HISS gives a Rh₂CrTe₄(110) slab in #12 (7.5 Å thin film) a calculated bandgap of 0.0 eV.
DFT (PBEsol) predicts that Fe₂Yb in #194 has a calculated bandgap of 0.0 eV.
mBEEF predicts that Ti2VSn in P4/mmm has a calculated bandgap of 0.0 eV.
sX-LDA gives a sheet of InSb3S6 in Cmc21 (1 layer) a calculated bandgap of 1.8 eV.
DFT (LDA) predicts that a PtCaH₄(110) slab in #71 (12.0 Å thin film) has a calculated bandgap of 1.4 eV.
HSE03 gives the (110) surface of PtNi2CuAl4 in P4mm (10.3 Å film) a calculated bandgap of 0.0 eV.
hybrid DFT (HSE06) gives a (112̄0) thin film of CuGdO₂ (about 7 Å thick, orientation given in the ordered crystal's axes, with gallium in place of the outermost gadolinium) a calculated bandgap of 3.0 eV.
TASK predicts that Ga6AsP5 in R3 has a calculated bandgap of 2.1 eV.
HSE12 predicts that TaNbN in P21/m has a calculated bandgap of 0.0 eV.
HSE12s gives the (100) surface of TiTa2NbC4 in I-4m2 (6.6 Å film) a calculated bandgap of 0.0 eV.
hybrid DFT (HSE06) predicts that a Cu₂CaO₃(100) slab in #59 (6.1 Å thin film) has a calculated bandgap of 0.0 eV.
hybrid DFT (HSE06) gives an InSc₂N₃(001) slab in #129 (13.6 Å thin film) a calculated bandgap of 1.1 eV.
hybrid DFT (HSE06) predicts that a (110) film of VO2 (about 13 Å thick, with Se for the outermost O) has a calculated bandgap of 0.0 eV.
DFT (PBEsol) predicts that the (110) surface of Ru4GeSi3 in P4/mmm (4.1 Å film) has a calculated bandgap of 0.0 eV.
hybrid DFT (HSE06) gives the (100) surface of Ba4PBiO in I4mm (10.2 Å film) a calculated bandgap of 0.7 eV.
DFT (r2SCAN) gives a Bi₂SnGa₂(101) slab in #139 (7.5 Å thin film) a calculated bandgap of 0.0 eV.